First-principles data

Calculations on W on Al's site in wurtzite AlN (space group P63mc) (charge +1, 2 unpaired electrons, no free-carrier scattering, 1e20 defects/cm³, averaged over directions) with HSE06 (partly with r²SCAN force constants) + T-matrix and Boltzmann transport (remark: the same calculation in r2SCAN missed its lab check on dopants that give free carriers; the defect's scattering is probably a little low; leaves out scattering by the defect's spin or reorientation) yield a lattice thermal conductivity at 200 K of 131 W/(m K), a lattice thermal conductivity at 400 K of 89.2 W/(m K) and a lattice thermal conductivity at 600 K of 66.8 W/(m K).